First-principles data

When the gas-phase dissociation n-C3F7OCH3 → CH3OCFCF2CF3 + F (parent molecule: heptafluoropropyl methyl ether) is calculated with B2GP-PLYP-D3(BJ)//ωB97X-D3(BJ) (remark: not checked against measurements), the ΔE_diss(0 K) is 5.04 eV.

When the gas-phase dissociation AlMe2(nBu) → AlMe2 + nBu is calculated with CCSD(T)//ωB97X-D3(BJ) (remark: not checked against measurements), the ΔE_diss(0 K) is 3.37 eV.

When the gas-phase dissociation Zr(OtBu)4 → Zr(OtBu)3 + OtBu is calculated with B2GP-PLYP-D3(BJ)//ωB97X-D3(BJ) (remark: not checked against measurements), the ΔE_diss(0 K) is 5.16 eV.

We ran r2SCAN-D4//ωB97X-D3(BJ) on cleavage of the CrOF–O bond in gas-phase CrO2F (remark: not checked against measurements) and found that its ΔE_diss(0 K) is 5.14 eV.

We ran ωB97M-V//ωB97X-D3(BJ) on cleavage of the CF2Cl–Br bond in gas-phase CF2ClBr (remark: not checked against measurements) and found that its ΔE_diss(0 K) is 2.74 eV.

When the gas-phase dissociation Ti(GeH3)Cl3 → Ti(GeH3)Cl2 + Cl is calculated with r2SCAN-D4//ωB97X-D3(BJ) (remark: not checked against measurements), the ΔE_diss(0 K) is 4.49 eV.

We ran ωB97M-V//ωB97X-D3(BJ) on the gas-phase dissociation GeCl3(OMe) → GeCl3 + OCH3 (remark: not checked against measurements) and found that its ΔE_diss(0 K) is 3.57 eV.

When the gas-phase dissociation CH2=NH → CH2 + NH (parent molecule: methanimine) is calculated with PBE0-D3(BJ)//ωB97X-D3(BJ) (remark: not checked against measurements), the ΔE_diss(0 K) is 6.54 eV.